With r2SCAN+rVV10, we obtain for AgCdAlTe₃ (C222₁) a bulk modulus of 47 GPa.
With DFT-r2SCAN, we obtain for ScAg₂Ga (Fm3̄m) a bulk modulus of 102 GPa.